amorphous WO3 with an OH density of 4.1 nm⁻², as a model of native W oxide, reaction MoCl5 → MoCl4* + Cl*, in-plane cell area 1.46 nm², pressure of the gas 10 Pa / transition-state theory on r2SCAN+rVV10 (remark: this method missed its lab check on sticking probabilities; one patch of a glass that a learned potential made; the saddle may be that of another motion; with estimated vibrations) / log10 of the prefactor of the reaction from the adsorbed state in s⁻¹ (250 °C): 13.8 / log10 of the rate constant of the reaction from the adsorbed state in s⁻¹ (250 °C): 6.9